step in which adsorbed CH3C(CH3)N and adsorbed O react to give adsorbed CH3C(CH2)N and adsorbed OH on Co(0001) by r2SCAN+rVV10//rev-vdW-DF2 (remark: the same calculation in rev-vdW-DF2 missed its lab check) => ETS − EIS, with the reactants adsorbed separately as the initial state 0.93 eV
Si(100)-(2×1)-H phase with all dimers doubly occupied as H–Si–Si–H, band of the antisymmetric deformation of CH3 bonded to Al (4 modes per cell) at the reacting site after the step Si-H* + AlMe3 → Si-AlMe2* + CH4, lateral cell size 1.2 nm² by r2SCAN+rVV10 (remark: the product may have lower forms) => intensity-weighted band center in the harmonic approximation 1426 cm-1, harmonic vibrational frequency upon H-to-D isotopic substitution 1031 cm-1
alpha-Tl by r2SCAN + Boltzmann transport with electron-phonon scattering (remark: this method missed its lab check on Hall coefficients for a constant mean free path; the phonons aren't converged) => ordinary Hall coefficient R0 at 295 K in a weak field parallel to a (negative for electron-like carriers) -1.26 ×10⁻¹⁰ m³/C, normal Hall coefficient at 295 K in a weak magnetic field parallel to c (negative for n-type conduction) -0.486 ×10⁻¹⁰ m³/C, ordinary RH at 295 K (low-field limit, directional average, negative if electron-like) -1.00 ×10⁻¹⁰ m³/C, μ_Hall (295 K, e-ph scattering only, from direction-averaged quantities) 5.1 cm²/(V s)
beta-Si3N4 (P63/m), substitutional Sb impurity at the N site, charge 0, on the N site with 3 Si at 1.73 to 1.74 Å, atom: Sb with 4 Si at 2.34 to 2.91 Å and 4 N at 2.83 to 2.88 Å, part of the defect by r2SCAN ΔSCF (remark: such values missed their lab check, which had only other elements) => Sb 3d core-level binding energy shift relative to substitutional Sb on the Si site in charge state +1 -4.39 eV, Sb 3d initial-state CLS vs. Sb_Si (q = +1) -4.05 eV, final-state contribution to the Sb 3d core-level shift relative to Sb on the Si site in charge state +1 -0.34 eV
Au3Cd5 (I4/mcm), r2SCAN structure by LAK + Boltzmann transport with a constant mean free path (remark: not checked against measurements) => transverse orbital magnetoresistance Δρ/ρ at Bλ = 100 T nm (averaged over three axes) 4.3 %, transverse orbital magnetoresistance Δρ/ρ at Bλ = 1000 T nm (averaged over three axes) 69 %, orbital LMR at B × MFP = 100 T nm (mean of three axes) 2.9 %, orbital LMR at B × MFP = 1000 T nm (mean of three axes) 39 %
gas-phase reaction ZnBr2 → ZnBr + Br by RPBE//PBE0-D3(BJ) => reaction enthalpy at 298 K 336.7 kJ/mol
attack of aqueous HF2⁻ on SiGe beneath its native oxide (modeled by the Ge(OSiH3)(SiH3)2-SiH3 cluster) with rupture of the Ge–Si bond, with 3 extra explicit water molecules and 1 M etchant, via a direct route with no adduct, other than the lowest route identified by LC-ωPBE-D3(BJ)/SMD//B3LYP-D4 (remark: this method missed its lab check; ωB97M-V's barriers for Ge and SiGe are far above those from measured etch rates) => effective activation Gibbs energy at 25 °C (maximum rise above the lowest preceding minimum, reactants included) 167.6 kJ/mol
low quartz (SiO2), substitutional Hf impurity at the Si site adjacent to an O monovacancy, charge 0, atom: O with 1 Si at 1.61 Å and 1 Hf at 1.90 Å, 1.9 Å from the defect by r2SCAN ΔSCF (remark: such values missed their lab check) => O 1s core-level shift relative to the perfect crystal -0.76 eV, O 1s BE shift due to initial-state effects, relative to the perfect lattice -0.11 eV, core-hole screening component of the oxygen 1s XPS chemical shift vs. the defect-free crystal -0.65 eV
4H-SiC (P63mc), substitutional Na impurity at the Si site, 2a site, CN = 4 (C), d_avg = 1.88 Å by r²SCAN (remark: the spin is unsure; this charge state isn't settled) => local magnetic moment on the Na atom in charge state +1, within its PAW sphere 0.04 μB
graphite (0001) substrate, one impact of a neutral 5 eV Ar atom, 45° off-normal incidence, aimed along a line 1.47 Å from one top-layer C atom and 0.92 Å from another, substrate temperature 0 K, depths relative to the highest substrate atom, negative above it by r2SCAN molecular dynamics (remark: the total energy wasn't well conserved; one trajectory, not a mean) => projectile kinetic energy at 1.3 fs 5.03 eV, projectile kinetic energy at 15.6 fs 4.95 eV, projectile kinetic energy at 28.6 fs 4.51 eV, projectile kinetic energy at 44.2 fs 3.04 eV, projectile kinetic energy at 49.4 fs 2.57 eV, projectile kinetic energy at 62.4 fs 2.26 eV
trifluoroacetylacetone (enol) adsorbed on fluorinated monoclinic HfO2(-111), with 18.3 F per nm², coverage 0.76 per nm², intact by r2SCAN+rVV10 (remark: the surface is metastable, as it has a lower form; a bond of the surface opens) => deformation energy of the surface 1.35 eV, ΔE_def of the adsorbate 0.85 eV, interaction energy of the deformed adsorbate and surface -3.51 eV, change in nonlocal dispersion energy on adsorption -0.41 eV
*CH3CHCH2 → *CH2CHCH2 + *H on CoSi2(111) (Si-terminated) by harmonic transition-state theory on RPBE//rev-vdW-DF2 (remark: the reactant is unbound in this method, so this means little) => base-10 logarithm of the forward reaction rate constant in s⁻¹ at 200 °C 8.3, base-10 logarithm of the forward reaction rate constant in s⁻¹ at 300 °C 9.2, base-10 logarithm of the forward reaction rate constant in s⁻¹ at 400 °C 9.9
amorphous In-Ga-Zn-O (In:Ga:Zn = 1:3:2), Zn atom (neighbours O at 1.97, 1.97 and 2.07 Å; nearest metal Ga at 2.79 Å; 1.37 Å from the defect) at an O vacancy (charge +1; the missing O was bonded to 1 Ga and 3 Zn; nearest metals Zn at 1.4 Å, Ga at 1.6 Å, Ga at 3.2 Å, Zn at 3.2 Å and Ga at 3.6 Å) by LAK on r2SCAN geometries (remark: a learned potential made the glass; this form is never the stable one in HSE06) => s-like net spin within the atom's PAW radius 0.077 electrons, p-orbital spin population in the atom's PAW sphere 0.067 electrons, d-orbital spin population in the atom's PAW sphere 0.003 electrons
the gas-phase dissociative electron attachment e⁻ + AsO2I → AsO2 + I⁻ by PBE0-D3(BJ)//ωB97X-D3(BJ) (remark: not checked against measurements) => minimum energy thermochemically required for the reaction at 0 K -1.37 eV
TaH3 on Si-terminated TaSi2(10-12) by rev-vdW-DF2 (remark: this method missed its lab check; the surface itself rearranges) => energy of formation from Ta(s) and H2(g) -0.53 eV
gas-phase reaction [CaI2]2 → 2 CaI2 by a collision-limit estimate on CCSD(T)//PBE0-D3(BJ) (remark: not checked against measurements) => log10 of the upper-bound first-order rate constant (s⁻¹) in the high-pressure limit at 200 °C -4.2, log10 of the upper-bound first-order rate constant (s⁻¹) in the high-pressure limit at 300 °C -0.4, log10 of the upper-bound first-order rate constant (s⁻¹) in the high-pressure limit at 400 °C 2.3
amorphous Ga2O3, O atom (neighbours Ga at 1.87 Å (which has 4 O), Ga at 1.89 Å (4 O), Ga at 1.90 Å (5 O); 2.65 Å from the defect) at an O vacancy (charge 0; the missing O was bonded to 3 Ga; nearest metals Ga at 1.5 Å, Ga at 1.6 Å, Ga at 2.5 Å, Ga at 3.3 Å and Ga at 3.3 Å) by r2SCAN with a full core hole (remark: such values missed their lab check; a learned potential made the glass) => defect-induced shift of the same atom's O K-edge onset 0.11 eV, O K-edge absorption centroid shift relative to the same atom without the defect -0.10 eV
(001)Si/SiO2 structure (model no. 3), O atom (bonded to 3 Si at 1.76 to 1.88 Å; 2.6 Å from the defect's centre; 1.6 Å into the Si from the interface) at interstitial H (charge +1; 0.5 Å into the amorphous SiO2 from the interface) in a stack by HSE (remark: one small model of the interface; includes a wider rearrangement of the stack) => IAO partial charge on O in the ground state -0.79 e
tetragonal SnO, interstitial W atom by DD-RSH-CAM => nearest-neighbour distance dNN of W (neighbour: O), charge +1 1.96 Å, nearest-neighbour distance dNN of W (neighbour: O), charge 0 1.97 Å
Al(N(CH3)2)Cp adsorbed on Al/Rh-terminated RhAl(110) by rev-vdW-DF2 => d_max(C-C) within the adsorbate 1.45 Å
aqueous cleavage of the Si-F bond of Si(OSiH3)3-F (a cluster model of fluorinated SiO2) by NH3, 3 extra explicit H2O, [etchant] = 1 M, associative pathway by ωB97M-V/SMD//B3LYP-D4 (remark: this method missed its lab check) => ΔEel(separated reactants → reactant complex) -33.5 kJ/mol, electronic energy of the first saddle point (Si–N bond formation) measured from the separated reactants -13.7 kJ/mol, electronic energy of the intermediate (IM, adduct) relative to the separated-reactant asymptote -53.2 kJ/mol, electronic energy of the second transition state (Si–F bond breaking) with respect to the isolated reactants 6.3 kJ/mol, relative electronic energy of the product complex (separated reactants set to zero) -14.0 kJ/mol
In-Zn-O in the amorphous phase (In:Zn at. ratio 1:1), O atom (bonded to 3 In and 1 Zn; 3.39 Å from the defect) at interstitial H (charge -1; as a hydroxyl; nearest metals In at 2.6 Å, In at 2.6 Å, Zn at 2.7 Å, In at 2.7 Å and In at 2.9 Å) by HSE06 on r2SCAN geometries (remark: such values missed their lab check; a learned potential made the glass; it may ionize in a larger cell; metals trap two of the electrons, and in HSE06 such forms are almost never as stable as charge +1) => ¹⁷O quadrupole coupling constant (C_Q) 2.34 MHz
Ni at the [1-100](11-21) STGB in hcp Ru (tilt axis [1-100], boundary plane (11-21)), substituted for Ru where the boundary is most open, one solute atom per 0.84 nm² of grain boundary by r²SCAN (remark: this method missed its lab check) => solute binding energy relative to a substitutional site in bulk Ru, negative if bound -0.39 eV
substitutional C atom in the top layer of Nb(110), relaxed C position: off-site by r2SCAN+rVV10 on rescaled rev-vdW-DF2 geometries (remark: the same calculation in rev-vdW-DF2 missed its lab check on pure metals) => ΔE_sub for C replacing Nb, with μ(C) = E(CH4, gas) − 2 E(H2, gas) and μ(Nb) = E(solid Nb) per atom 1.53 eV, energy of the impurity at this site relative to the same kind of site 4.6 Å deep (negative means more stable here) -1.60 eV